Simulation summary

RuC4O4 in Ibam, O vacancy, site 8j at 0.09 0.4 0 / r2SCAN+rVV10 with HSE06 band edges / number of unpaired electrons in the 0 charge state 0.00 / number of unpaired electrons in the -1 charge state 1 / number of unpaired electrons in the -2 charge state 0.00
CdGaSbSe in R3m, Mn on Ga's site / r2SCAN+rVV10 with HSE06 band edges / number of unpaired electrons in the 0 charge state 4 / number of unpaired electrons in the -1 charge state 5
alpha-MgSO₄, Cu substitutional on Mg / r2SCAN with HSE06 band edges / number of unpaired electrons in the +1 charge state 2 / number of unpaired electrons in the 0 charge state 1 / number of unpaired electrons in the -1 charge state 0.00
wolframite-type MgMoO₄, O monovacancy, at (x, y, z) = (0.28, 0.39, 0.06), Wyckoff 4g / r2SCAN with HSE06 band edges (remark: further charges may be stable) / number of unpaired electrons in the +2 charge state 0.00 / number of unpaired electrons in the +1 charge state 1 / number of unpaired electrons in the 0 charge state 0.00
cubic Bi₁₂SiO₂₀ in I23, Si monovacancy / r2SCAN with HSE06 band edges (remark: further charges may be stable) / number of unpaired electrons in the +2 charge state 0.00 / number of unpaired electrons in the +1 charge state 1 / number of unpaired electrons in the -4 charge state 0.00
trigonal FrSc(SeO₄)₂ in P3̄, Mg substitutional on Sc / r2SCAN with HSE06 band edges (remark: further charges may be stable) / number of unpaired electrons in the 0 charge state 1 / number of unpaired electrons in the -1 charge state 0.00
beta-SrCN2 in R-3m, Si on N's site / r2SCAN with HSE06 band edges (remark: further charges may be stable) / number of unpaired electrons in the +3 charge state 0.00 / number of unpaired electrons in the +1 charge state 0.00 / number of unpaired electrons in the 0 charge state 1 / number of unpaired electrons in the -1 charge state 0.00
In2MoO6 in P42/mnm, In on Mo's site / r2SCAN with HSE06 band edges / number of unpaired electrons in the 0 charge state 1 / number of unpaired electrons in the -1 charge state 0.00 / number of unpaired electrons in the -2 charge state 1 / number of unpaired electrons in the -3 charge state 0.00
orthorhombic LaZn₃As₃ in Pnma, Zr substitutional on La / r2SCAN with HSE06 band edges (remark: further charges may be stable) / number of unpaired electrons in the +1 charge state 0.00 / number of unpaired electrons in the 0 charge state 1
karrooite (MgTi₂O₅), Ti interstitial / r2SCAN with HSE06 band edges (remark: further charges may be stable) / number of unpaired electrons in the +4 charge state 0.00 / number of unpaired electrons in the +3 charge state 1
orthorhombic ordered In₀.₂Al₀.₈Sb in Imm2, Al monovacancy, crystallographic site 4d, (x, y, z) = (0, 0.4, 1.0) / r2SCAN+rVV10 with HSE06 band edges (remark: further charges may be stable) / number of unpaired electrons in the +1 charge state 0.00 / number of unpaired electrons in the -1 charge state 2 / number of unpaired electrons in the -2 charge state 1 / number of unpaired electrons in the -3 charge state 0.00
trigonal AgScS₂ in P3̄m1, P substitutional on S / r2SCAN with HSE06 band edges / number of unpaired electrons in the +2 charge state 3 / number of unpaired electrons in the +1 charge state 2 / number of unpaired electrons in the 0 charge state 1 / number of unpaired electrons in the -1 charge state 0.00
hexagonal SrSnSi₃O₉ in P6̄c2, P substitutional on Si / r2SCAN with HSE06 band edges / number of unpaired electrons in the +1 charge state 0.00 / number of unpaired electrons in the 0 charge state 1 / number of unpaired electrons in the -1 charge state 0.00
rhombohedral Sc₃GaO₆ in R3̄, Sc monovacancy / r2SCAN with HSE06 band edges / number of unpaired electrons in the -2 charge state 1 / number of unpaired electrons in the -3 charge state 0.00
monoclinic RuAsTe in P2₁/c, As monovacancy / r2SCAN with HSE06 band edges (remark: further charges may be stable) / number of unpaired electrons in the +1 charge state 0.00 / number of unpaired electrons in the 0 charge state 1 / number of unpaired electrons in the -1 charge state 0.00
triclinic Ba₂YAlSe₅ in P1̄, Mg substitutional on Y / r2SCAN+rVV10 with HSE06 band edges / number of unpaired electrons in the +1 charge state 0.00 / number of unpaired electrons in the 0 charge state 1 / number of unpaired electrons in the -1 charge state 0.00
quartz (SiO₂) in P3₂21, As substitutional on O / r2SCAN with HSE06 band edges (remark: further charges may be stable) / number of unpaired electrons in the +3 charge state 0.00 / number of unpaired electrons in the +2 charge state 1 / number of unpaired electrons in the +1 charge state 0.00 / number of unpaired electrons in the 0 charge state 1 / number of unpaired electrons in the -1 charge state 0.00
monoclinic AgCuGa₂Te₂Se₂ in C2, vanadium substitutional on Cu / r2SCAN+rVV10 with HSE06 band edges (remark: further charges may be stable) / number of unpaired electrons in the +2 charge state 2 / number of unpaired electrons in the +1 charge state 3
α-ZnP₂ in P4₃2₁2, Si substitutional on P, Wyck. 8b, frac. coords. 0.18 0.7 0.44 / r2SCAN with HSE06 band edges (remark: further charges may be stable) / number of unpaired electrons in the 0 charge state 1 / number of unpaired electrons in the -1 charge state 0.00
orthorhombic SrZrF₆ in Cmme, Cr substitutional on Zr / r2SCAN with HSE06 band edges / number of unpaired electrons in the +2 charge state 0.00 / number of unpaired electrons in the +1 charge state 1 / number of unpaired electrons in the 0 charge state 2 / number of unpaired electrons in the -1 charge state 3 / number of unpaired electrons in the -2 charge state 4
ilmenite-type ZnTiO3 in R-3, N on O's site / r2SCAN with HSE06 band edges (remark: further charges may be stable) / number of unpaired electrons in the +3 charge state 0.00 / number of unpaired electrons in the 0 charge state 1 / number of unpaired electrons in the -1 charge state 0.00
BiCuOSe in P4/nmm, N on Se's site / r2SCAN with HSE06 band edges / number of unpaired electrons in the 0 charge state 1 / number of unpaired electrons in the -1 charge state 0.00
orthorhombic Al₅As₃S₃ in Pmm2, Al monovacancy, Wyckoff position 1a (0, 0, 0) / r2SCAN with HSE06 band edges (remark: further charges may be stable) / number of unpaired electrons in the +1 charge state 0.00 / number of unpaired electrons in the -2 charge state 1 / number of unpaired electrons in the -3 charge state 0.00
tetragonal Ba₄Zr₃O₁₀ in I4/mmm, Zr monovacancy, crystallographic site 4e, x/a = 0, y/b = 0, z/c = 0.14 / r2SCAN with HSE06 band edges (remark: further charges may be stable) / number of unpaired electrons in the 0 charge state 0.00 / number of unpaired electrons in the -2 charge state 0.00 / number of unpaired electrons in the -3 charge state 1 / number of unpaired electrons in the -4 charge state 0.00